We ran r2SCAN meta-GGA on Mg_Si-S_O in quartz (silica) (space group P3₂21, No. 154) (net charge +2 e) and found that its Si Bader charge (one atom, 3.2 Å from the defect center) is 3.20 e, its avg. Bader charge (2 O sites, 3.3 Å from defect center) is -1.60 e, its O Bader charge (one atom, 3.7 Å from the defect center) is -1.64 e, its avg. Bader charge (2 O sites, 3.8 Å from defect center) is -1.62 e, its O Bader charge (one atom, 3.9 Å from the defect center) is -1.60 e and its O Bader charge (one atom, 4.1 Å from the defect center) is -1.64 e. When a surface Si atom (bonded to F and 3 Si, and to N of the adsorbate; 1.2 Å below the adsorbate-free surface's top heavy atom) beside intact adsorbed pyridine on Si(100)-(2×1), with one F on each dimer atom (coverage 0.85 per nm²) is calculated with r²SCAN on r²SCAN+rVV10 geometries (remark: at best metastable, as a reacted form is lower), the net Bader charge of the silicon atom in the ground state is 1.34 e and the Bader charge on Si in the core-hole state, including the charge of the hole is 0.30 e. When a Si atom (bonded to 3 Cl and Si, and to N of the surface) of intact adsorbed Si2Cl6 on amorphous Si₃N₄ with NH₂ and NH surface densities of 4.3 and 4.3 nm⁻², respectively (adsorbed at an areal density of 0.86/nm²) is calculated with r²SCAN on r²SCAN+rVV10 geometries (remark: one small patch, and a learned potential made the glass; the surface is metastable, as it has a lower form), the net Bader charge of the silicon atom in the ground state is 2.37 e, the Bader charge on Si in the core-hole state, including the charge of the hole is 1.42 e and the screening electrons gained by the adsorbate with the core hole (Bader count, which overstates charge transfer) is 0.32.